First-principles data

1. AgZn2GaS4, (100) slab, about 11 Å thick ({110} on the underlying tetragonal axes), with Se for the outermost S: DFT (PBEsol) E_vac − E_CBM 4.56 eV
2. ZrNiInSe3 (Cmcm, orthorhombic), neutral antisite nickel on the zirconium sublattice, 36-atom cell, from the pure elements: HSE06 hybrid DFT (remark: doubtful: it includes the strain energy of another functional's geometry) formation energy E_f 4.74 eV
3. Mg2Pd4Sn3, (001) slab, about 9 Å thick ({0001} on the underlying hexagonal axes): PBEsol+DMFT calculated E_gap 0.00 eV
4. NbPtSi (Pnma, orthorhombic), (010) surface plane, 5.7 Å film: r2SCAN meta-GGA surface energy γ 2.44 J/m2
5. Nb6Mo5Cu (Immm, orthorhombic): r2SCAN meta-GGA a-axis length 4.517 Å, unit-cell edge length b 6.425 Å, c-axis length 13.61 Å, ρ 9.254 g/cm^3, ⟨d_NN⟩ 2.761 Å, minimum nearest-neighbour distance 2.749 Å
6. yttrium sulfide (Pnma, orthorhombic), (010) surface plane, 5.7 Å film: r²SCAN+D3(BJ) E_vac − E_CBM 3.66 eV
7. InGa4P5 (R3m, rhombohedral), (11-20) surface plane, 7.8 Å film: HSE06 hybrid DFT calculated minimum direct energy gap 2.373 eV
8. Ba2CuGa7 (Cmm2, orthorhombic), silicon substitutional on gallium (site 1 of 5), 1 in 21: DFT (PBEsol) (remark: doubtful) near-Fermi-level density of states (DOS, window half-width ≈ 0.4 eV) 0.334 states/eV per atom
9. TiCrIr6 (P-6m2, hexagonal): r2SCAN meta-GGA a-axis length 5.435 Å, c-axis length 4.341 Å
10. Co2NiCuAl4 (Pmm2), Ir substituting for Co (site 1 of 2), 1 in 8: optB86b-vdW (remark: doubtful: it includes the strain energy of another functional's geometry) substitutional energy -0.68 eV
11. SrZn2O3 (Immm, orthorhombic), gallium substitutional on zinc, 1 in 18: r2SCAN meta-GGA a-axis length 3.333 Å, unit-cell edge length b 4.254 Å, c-axis length 10.48 Å, avg. dopant–NN distance (5 neighbors) 1.957 Å, relative change in volume per atom 0.681 %
12. NbWMn4 (F-43m, cubic), zirconium substitutional on tungsten, 1 in 4: r2SCAN meta-GGA (remark: doubtful) substitutional energy -0.71 eV
13. CsGaSe2 (C2/c, monoclinic), (100) surface plane, 10.5 Å film: HSE06 hybrid DFT surface energy γ 0.17 J/m2
14. TaMo3Se7Te (P3m1), neutral Te-on-Mo antisite (site 2 of 3), 36-atom cell, from the pure elements: r²SCAN+rVV10 formation energy E_f 4.84 eV
15. 24R-SiC (R3m), Li substituting for Si (site 4 of 8), 12.5% Li: SCAN calculated E_gap (HOMO-LUMO) 0.000 eV
16. HfRu2FeC (C2/m, monoclinic): DFT (PBEsol) near-Fermi-level density of states (DOS, window half-width ≈ 0.4 eV) 0.509 states/eV per atom
17. anti-K2NiF4-type Ca4Bi2O, chlorine substitutional on oxygen, 1 in 5: AM05 calculated widest DOS gap near the Fermi level E_F 0.892 eV, calculated E_gap (HOMO-LUMO) 0.000 eV
18. K2CdSiTe4, (100) slab, about 13 Å thick (on the ordered crystal's own axes): r2SCAN meta-GGA E_vac − E_CBM 3.90 eV
19. CaMg2PAs (P3m1, trigonal), neutral calcium self-interstitial, 30-atom cell, from the pure elements: HSE06 hybrid DFT (remark: doubtful: it includes the strain energy of another functional's geometry) formation energy E_f 2.60 eV
20. Cu2CdSiSe4 (Pmn2_1, orthorhombic), arsenic substitutional on silicon, 1 in 4: DFT-LDA calculated widest DOS gap near the Fermi level E_F 0.473 eV, calculated E_gap (HOMO-LUMO) 0.000 eV
21. alpha-vanadium pentoxide, (100) surface plane, 7.1 Å film: vdW-DF3-opt2 IP 7.86 eV
22. OsO2Cl2 (I4/mmm, tetragonal), two-dimensional (2D) nanosheet, 1 layer: rVV10 (remark: doubtful) energy of cleavage 0.33 J/m2
23. Ti3N (R-3c, rhombohedral): DFT (PBEsol) near-Fermi-level density of states (DOS, window half-width ≈ 0.2 eV) 0.788 states/eV per atom, shear modulus (VRH average) 85.57 GPa, Young's modulus (Voigt–Reuss–Hill average) 219.3 GPa, stiffness matrix element C11 281.5 GPa, stiffness matrix element C12 104.4 GPa, stiffness matrix element C13 110.7 GPa
24. Zr4Ti2BSb2 (Amm2, orthorhombic): PET-OMat-S (machine-learned potential) shear modulus (VRH average) 69.30 GPa, Young's modulus (Voigt–Reuss–Hill average) 173.7 GPa, highest Γ-point phonon frequency of the simulation cell 451.0 cm^-1, E_mix (ref. Ti6BSb2 and Zr6BSb2, both P-62m) -26.53 meV atom⁻¹, Hill-averaged Poisson ratio 0.253, polycrystalline P-wave velocity 5.560 km/s